formula; case; theory; remark; result
reaction CoCp(CO)2* → Co(CO)2* + (Cp)* on Si-terminated CoSi2(111) precovered with 2.7 N(CH3)2 per nm²; cell cross-section 1.49 nm^2; RPBE//rev-vdW-DF2; "a lower path may have been missed; the saddle is mainly another motion than the bond's breaking; DFT didn't follow the whole path; the reactant is unbound in this method, so this means little"; activation barrier from the adsorbed reactant 0.97 eV
elementary step CH3OH(ad) → CH2OH(ad) + H(ad) on acac-modified Ru(0001) (ligand density 2.5 nm⁻²); 1.59 nm² cell, acac: acetylacetonate; r2SCAN+rVV10//rev-vdW-DF2; "the same calculation in rev-vdW-DF2 missed its lab check on clean surfaces' barriers; the barrier may be too high, as the path starts above the reactants' lowest state"; "activation barrier from the adsorbed reactant 1.29 eV; reverse activation barrier from the separately adsorbed products 1.27 eV; energy of the transition state relative to the gas-phase reactant 0.28 eV"
surface decomposition of Al(CH3)2Cl* to Al(CH3)2* + Cl* on the Al termination of NiAl(100); -; RPBE//rev-vdW-DF2; it probably has a faster way to split; "activation barrier from the adsorbed reactant 0.14 eV; energy of the transition state relative to the gas-phase reactant -0.93 eV"
bond cleavage in N2O* yielding NO* and N* on the (111) facet of Rh after preadsorption of 1.9 C5H4Et per nm²; cell cross-section 1.57 nm^2; r2SCAN+rVV10//rev-vdW-DF2; "the same calculation in rev-vdW-DF2 missed its lab check on clean surfaces' barriers; the slab's lower magnetic state isn't used"; "activation barrier from the adsorbed reactant 0.60 eV; reverse activation barrier from the separately adsorbed products 2.44 eV; energy of the transition state relative to the gas-phase reactant -0.46 eV"
reaction Mo(CH2CHCH2)Cp(CO)2* → Mo(cyclo[CCHCHCHCH])(CH2CHCH2)(CO)2* + H* on Mo(321) precovered with 10.8 O per nm²; cell cross-section 1.67 nm^2; RPBE//rev-vdW-DF2; "an adsorbed state may be short-lived; it may split as it lands; the barrier may be far too high, as the path may not begin at the reactant's lowest pose; the reactant is unbound in this method, so this means little"; activation barrier from the adsorbed reactant 2.51 eV
surface reaction OCHCH2CO_ads → OCCH2CO_ads + H_ads on single-crystal Ir(100); -; r2SCAN+rVV10//rev-vdW-DF2; the same calculation in rev-vdW-DF2 missed its lab check; activation barrier from the adsorbed reactant 0.29 eV
SiHCl3(ads) → SiHCl2(ads) + Cl(ads) over EtCp-precovered (1.9 per nm²) Ni/Si-terminated NiSi(111); cell cross-section 1.54 nm^2; optB88-vdW//rev-vdW-DF2; "the same calculation in rev-vdW-DF2 missed its lab check on clean surfaces' barriers; the layer rearranges into a higher form than its reference, and a lower one may exist"; "activation barrier from the adsorbed reactant 1.09 eV; reverse activation barrier from the separately adsorbed products 2.58 eV; energy of the transition state relative to the gas-phase reactant 0.40 eV"
HCN* dissociation into CH* + N* on ScSi(010) (Sc/Si termination, c < a < b setting); -; r2SCAN+rVV10//rev-vdW-DF2; the same calculation in rev-vdW-DF2 missed its lab check; "activation barrier from the adsorbed reactant 0.88 eV; energy of the transition state relative to the gas-phase reactant -1.01 eV"
reaction Mo((CH3)3CN)2(CH3NCH2)(N(CH3)2)* → Mo((CH3)3CN)2(N(CH3)2)* + CH3NCH2* on Si-terminated Mo5Si3(110); -; RPBE//rev-vdW-DF2; the barrier may be too low, as DFT didn't follow the whole path; activation barrier from the adsorbed reactant 0.14 eV
reaction NiCp(NO)* → Ni(cyclo[CCHCHCHCH])(NO)* + H* on Ni-terminated δ-Ni2Si(100) (axes b < a < c) precovered with 15.3 Si per nm²; cell cross-section 1.05 nm^2; RPBE//rev-vdW-DF2; a lower path, on which other bonds change too, may exist; "activation barrier from the adsorbed reactant 2.52 eV; energy of the transition state relative to the gas-phase reactant 1.51 eV"
reaction CHCHCCHC* → CHCHCCH* + C* on Mo/Si-terminated tetragonal MoSi2(110); -; rev-vdW-DF2; this method missed its lab check; activation barrier from the adsorbed reactant 1.35 eV
the reaction ScCp2Cl* → ScCp2* + Cl* on Al/Sc-terminated Al3Sc(111) precovered with 6.9 CH3 per nm²; 2.03 nm² cell; RPBE//rev-vdW-DF2; the reactant is unbound in this method, so this means little; activation barrier from the adsorbed reactant 1.28 eV
reaction Cu(hfac)(cod)* → Cu(cod)* + hfac* on Al-terminated θ-CuAl2(001) precovered with 3.8 CH3 per nm²; 1.83 nm² cell, cod: 1,5-cyclooctadiene, hfac: hexafluoroacetylacetonate; rev-vdW-DF2; "this method missed its lab check on clean surfaces' barriers; the surface itself rearranges; a bond is so stretched that an adsorbate may be little more than its pieces; an adsorbed state may be short-lived; it may split as it lands; the search may have missed a lower arrangement of the layer"; activation barrier from the adsorbed reactant 0.37 eV
the reaction IrCl(CO)3* → IrCl(CO)2* + CO* on Si-terminated IrSi(011) (axes b < a < c) precovered with 10.2 H per nm²; 1.57 nm² cell; rev-vdW-DF2; "this method missed its lab check on clean surfaces' barriers; the layer rearranges into a higher form than its reference, and a lower one may exist"; "activation barrier from the adsorbed reactant 0.02 eV; energy of the transition state relative to the gas-phase reactant -2.11 eV; energy of the transition state less that on the clean surface, both relative to the gas 0.80 eV"
*Hf(NH3)Cl3 → *Hf(NH3)Cl2 + *Cl on the Hf/N-terminated HfN(100) facet; -; r2SCAN+rVV10//rev-vdW-DF2; the same calculation in rev-vdW-DF2 missed its lab check; activation barrier from the adsorbed reactant 0.39 eV
reaction AlH(CH3)Cl* → AlHCl* + CH3* on Al/Cu-terminated η2-CuAl(001) (axes b < c < a); -; RPBE//rev-vdW-DF2; -; "activation barrier from the adsorbed reactant 0.73 eV; energy of the transition state relative to the gas-phase reactant -0.65 eV"
surface reaction SiH2Cl2(ad) → SiHCl2(ad) + H(ad) on the Si termination of C54-TiSi2(111) in the presence of 5.9 preadsorbed I atoms per nm²; cell cross-section 1.36 nm^2; optB88-vdW//rev-vdW-DF2; "the same calculation in rev-vdW-DF2 missed its lab check on clean surfaces' barriers; the surface itself rearranges; the layer rearranges into a lower form than its reference; the layer has a lower arrangement that the search missed; counts from the reactant's rearranged layer; the top may be too high, as its layer is in a higher form than the reactant's"; activation barrier from the adsorbed reactant 1.20 eV
RuCl2(CO)3* dissociation into RuCl2(CO)2* and CO* on the Al/Ru-terminated RuAl(110) surface; -; RPBE//rev-vdW-DF2; "the barrier may be too low, as DFT didn't follow the whole path; it probably has a faster way to split"; "activation barrier from the adsorbed reactant 0.25 eV; energy of the transition state relative to the gas-phase reactant -2.45 eV"
reaction Al(N(CH3)2)Br2* → Al(N(CH3)2)Br* + Br* on Al-terminated D023-ZrAl3(110); -; r2SCAN+rVV10//rev-vdW-DF2; the same calculation in rev-vdW-DF2 missed its lab check; "activation barrier from the adsorbed reactant 0.09 eV; energy of the transition state relative to the gas-phase reactant -2.81 eV"
*CH3OH → *CH2OH + *H on the Si/Ti-terminated Ti5Si3(0001) facet; -; RPBE//rev-vdW-DF2; the program warned about an electronic state; "activation barrier from the adsorbed reactant 0.94 eV; energy of the transition state relative to the gas-phase reactant 0.42 eV"
dissociation of adsorbed SiH3N(CH3)2 into adsorbed SiH2N(CH3)2 and H on W-covered, Si-terminated tetragonal WSi2(112) (18.5 W nm⁻²); cell cross-section 1.24 nm^2; RPBE//rev-vdW-DF2; "a pose with a barely broken bond is lower; an adsorbed state may be short-lived; it may split as it lands; the saddle has no imaginary mode on a rigid slab; the layer is metastable"; activation barrier from the adsorbed reactant 0.13 eV